Computed values

When interstitial Si in zinc-blende CdTe in F-43m is calculated with r²SCAN+rVV10 with HSE06 band edges (remark: a lower state may be missing), the lowest stable defect charge state is 0.00 e.

We ran HSE on the Nb–Sr complex (NbZr–SrZr) in monoclinic zirconium oxide (charge -2, spin 1/2, about C1 symmetry, nucleus: Sr with 7 O at 2.29 to 2.48 Å, part of the defect, 3.34 Å from the atom with the most spin) and found that its ⁸⁷Sr quadrupole coupling e²Qq/h is 40.8 MHz, its η_Q is 0.63 and its Voronoi spin population of the atom is 0.000 electrons.

We ran r²SCAN+rVV10 on a ferroelectric o-phase (Pca21) ZrO2 (001) layer between two grounded Mo (110) contacts (8 cation planes thick, bcc Mo strained to fit the film, abrupt single-domain model, polarization counted from cubic fluorite, polarized from bottom to top, with one O moved from the film's outermost layer into the electrode at the top interface, one per 80 Å², neutral cell) (remark: this method missed its lab check) and found that its energy to transfer that O atom into the electrode is 2.42 eV.

When an ordered monolayer of C6H6O (R-OH → RO* + H*, R = phenyl, H* on a surface anion) on unmodified WO3(001) in the monoclinic phase is calculated with rev-vdW-DF2 (remark: this kind of calculation missed its lab check; at one density or more, protons moved, so the layer isn't quite the equation's product), the optimal packing density in terms of energy per molecule, comparing 1.84 and 3.69 is 3.69 molecules/nm².

We ran DD-PBE0 + transition-state theory with r²SCAN prefactors on O-vacancy defect in low-density a-InGaZnO4 (5.24 g cm⁻³) (average over sites) (remark: a learned potential made the glass; not checked against measurements; in r2SCAN it would probably ionise first at most sites; a larger cell would probably lower r2SCAN's barrier at most sites) and found that its log10(k/s⁻¹) for the lowest-barrier vacancy jump at 100 °C, q = 0 is -7.9, its log10(k/s⁻¹) for the lowest-barrier vacancy jump at 250 °C, q = 0 is -1.7 and its log10(k/s⁻¹) for the lowest-barrier vacancy jump at 400 °C, q = 0 is 1.7.

When an Al vacancy near the interface of Si3N4 deposited on the polar faces of Al0.25Ga0.75N (IF 1, metal-face (0001) Al0.25Ga0.75N against Si3N4, depth 5.8 Å in Al0.25Ga0.75N, NN: 4 N) is calculated with r²SCAN (remark: one site in one model; the same calculation in HSE06 missed its lab check), the (0/-1) charge transition level above the VBM of Al0.25Ga0.75N is 1.19 eV and the (-1/-2) charge transition level above the VBM of Al0.25Ga0.75N is 1.17 eV.

When Al on Hf's site next to interstitial H in HfO2 in Pca21 (charge +1, spin 1/2, about C1 symmetry, nucleus: O with 3 Hf at 2.08 to 2.20 Å and 1 O at 2.29 Å, 2.29 Å from the atom with the most spin) is calculated with r²SCAN on HSE06 geometries (remark: a lower, rearranged state exists; the electron may be partly the host's own), the quadrupolar coupling constant χ of oxygen-17 is -4.24 MHz and the Voronoi spin population of the atom is 0.329 electrons.

When F on O's site in amorphous In-Ga-Zn oxide (In:Ga:Zn = 5:1:6) (at an O site originally bonded to Ga at 1.84 Å, In at 2.06 Å, In at 2.16 Å, Fermi level at the conduction band minimum, against ½F2 and ½O2) is calculated with HISS (remark: a learned potential made the glass; not checked against measurements; one site in one model; includes a lasting rearrangement of the glass), the E_form, charge state +1 is -0.64 eV.

We ran GGA-PBEsol on the band of the Si-O stretch of OH bonded to Si (mixed with the bend of OH bonded to Si; motion of the slab's own bonds; the lower in wavenumber of 2 such; 3 modes per cell) at the reacting site before the step Al-O-H* + HfCl4 → Al-O-HfCl3* + HCl (earlier: AlMe3 monomer binds at O-H and loses Me as CH4, then H2O replaces the grafted group's Me with OH, releasing CH4 (twice)) on hydroxylated (101) face of α-cristobalite SiO2 with 4.9 OH nm⁻² present as single silanols (cell area 1.6 nm²) (remark: not checked against measurements) and found that its infrared intensity I_⊥ (per cell, field perpendicular to the surface plane) is 300 km/mol.

When interstitial Pd at the Lomer edge dislocation in Ge in Fd-3m (Burgers vector 1/2⟨110⟩, line along ⟨110⟩, glide plane (001), core structure: 5/7 ring, one defect per 16.1 Å of line) is calculated with HSE06 on r²SCAN geometries (remark: the same calculation in r2SCAN missed its lab check in Si; an electronic state is unsure; the crystal between the cell's cores is strongly sheared), the defect–dislocation binding energy for q = 0, positive for attraction is 1.00 eV.

We ran B3LYP-D4/C-PCM on the aqueous cleavage of the Si-O bond of Si(OH)2-O in the ring Si(OH)2O(SiH2O)3 (a cluster model of SiO2) by OH⁻ with N(CH3)4⁺ (associative route in 1 M pre-associated etchant with 3 extra explicit solvent waters) (remark: this method missed its lab check) and found that its Gibbs free energy increase at 25 °C between the two points that define the ωB97M-V barrier is 67.6 kJ mol⁻¹.

When rocksalt-structured ZnO with 16.7% of its cation sites taken by Li and 16.7% by Ga (σ = 0, single SQS configuration, Zn32Li8Ga8O48) is calculated with LDA (remark: the same calculation in r2SCAN+rVV10 missed its lab check), the energy relative to the wurtzite phase is 80.6 meV per formula unit.

We ran r²SCAN on Zn2SnO4 (P4122) with a 3.12% Ge fraction on the Zn sublattice (7.7×10²⁰ cm⁻³) (dopants: neutral and periodic, site neighbors: 6 O, lattice: undoped r2SCAN, site symmetry: 2, SOC: off) (remark: the same calculation in HSE06 missed its lab check; another form is close in energy, and other methods may prefer it) and found that its calculated host band gap change from the same number of free electrons alone (jellium countercharge, no dopant atoms) is -0.021 eV, its absorption-edge upshift ΔE (undoped host + jellium, same electron concentration n) is 1.361 eV, its optical mass of the pristine host at the same free-electron density with compensating jellium is 0.469 mₑ and its bare plasma energy of the jellium-doped host at the same electron density is 2.13 eV.

When Rh(EtCp)(chd) adsorbed on Rh(211) precovered with 7.3 CO per nm² (1.78 nm² cell, chd: 1,3-cyclohexadiene) is calculated with rev-vdW-DF2 (remark: this method missed its lab check on clean surfaces; an adsorbate's ring lies on the surface, and has nearly left its metal; it binds differently on the clean surface), the change in adsorbate binding energy from the clean surface (positive = weakened, negative = strengthened) is 0.92 eV.

We ran rev-vdW-DF2//r²SCAN+rVV10 on the reaction Ga* + 3 F* + C2H6(g) → Ga vacancy + GaF2(C2H5)(g) + HF(g) at a top Ga atom (originally bonded to 5 F) on GaF3 in the amorphous phase (1.39 nm² surface cell) (remark: r2SCAN+rVV10 missed its lab check on which materials etch; one site of one small amorphous model) and found that its overall reaction energy, normalised to the number of atoms removed is 2.95 eV.

When CH3C(O)2CHC(CH2)O(ads) → CH3C(O)2CHC(CH)O(ads) + H(ads) on the Ir(100) surface is calculated with r²SCAN+rVV10//rev-vdW-DF2 (remark: not checked against measurements), the reaction energy relative to isolated adsorbed species, without coadsorbate interactions is -0.03 eV.

When the reaction Ga* + F* + SiH4(g) → GaH* + SiH3F(g) at a top Ga atom (originally bonded to 3 N and 3 F) on GaN(0001) with 0.75 ML F (relative to top-layer Ga) (1.40 nm² surface cell) is calculated with RPBE//r²SCAN+rVV10 (remark: not checked against measurements; the polar slab has an unscreened field), the ΔE_uptake of the ligand is -0.36 eV.

We ran r²SCAN on In on Ti's site in cubic SrTiO3 in Pm-3m and found that its Q_Bader(In), q = +1 is 1.97 e.

We ran r²SCAN on a freestanding 0.81-nm-diameter nanowire oriented along the [100] direction of orthorhombic Ni2Si (dinickel silicide) in No. 62 (24-atom Ni16Si8 repeat unit) (remark: not checked against measurements; partly reconstructed from the ideal cut) and found that its energy per atom relative to the bulk crystal at 0 K is 0.774 eV per atom and its (E − E_bulk)/A at 0 K (A the nominal surface area) is 2.36 J m-2.

When N on O's site next to a vacancy of In in bixbyite In2O3 in Ia-3 (charge +1, spin 1/2, on the In site with 6 O at a mean 2.19 Å, about C1 symmetry, nucleus: In with 5 O at 2.09 to 2.24 Å, 3.45 Å from the atom with the most spin) is calculated with PBEsol on HSE06 geometries (remark: this charge is never the stable one; the isotropic part lacks core polarization), the ¹¹⁵In isotropic hyperfine constant is 60.4 MHz and the axial component of the ¹¹⁵In hyperfine tensor, (A∥ − a_iso)/2 is 1.39 MHz.

When Ge–O bond cleavage in Ge(OH)-OGeOH (a cluster model of GeO) by F⁻ in aqueous solution (3 additional explicit H₂O, etchant at 1 mol L⁻¹, associative reaction path) is calculated with ωB97M-V/SMD//B3LYP-D4 (remark: this method missed its lab check; counts from a minimum that may not be reached), the ΔG‡ component at 25 °C from the electronic energy in vacuum is 155.2 kJ mol⁻¹, the continuum solvation contribution to the Gibbs energy of activation at 25 °C is -88.3 kJ mol⁻¹, the ZPE contribution to ΔG‡ at 25 °C is -4.3 kJ mol⁻¹, the thermal contribution to the activation enthalpy (excluding zero-point energy) at 25 °C is -1.9 kJ mol⁻¹ and the entropy correction (-TΔS) to the Gibbs activation energy at 25 °C is 2.1 kJ mol⁻¹.

When one impact of a neutral 25 eV Xe atom on adsorbate-free W(110) (normal incidence, impact parameter 0.87 Å to a topmost W and 0.84 Å to a second W 2.1 Å below the top, T = 0 K) is calculated with r²SCAN molecular dynamics (remark: not checked against measurements; one trajectory, not a mean), the final number of broken substrate bonds is 0.00.

When one impact of a neutral 25 eV Ar atom on initially bare TiN(100), after 5.6 exchanges per nm² of N for O (0 K slab, normal-incidence trajectory whose line lies 1.02 Å from O at the top and 1.35 Å from Ti 0.2 Å under the top) is calculated with r²SCAN molecular dynamics (remark: not checked against measurements; one trajectory, not a mean), the broken-bond count in the slab among the atoms that remain, after relaxation is 7 and the count of newly formed bonds among the remaining slab atoms after relaxation is 3.

We ran RPBE//rev-vdW-DF2 on the reaction Al(CH3CH(CH2)CH3)3Cl* → Al(CH3CH(CH2)CH3)3* + Cl* on Al-terminated Ni2Al3(10-11) (remark: this method puts whole depositions too far uphill) and found that its reaction energy relative to isolated adsorbed species, without coadsorbate interactions is 0.07 eV.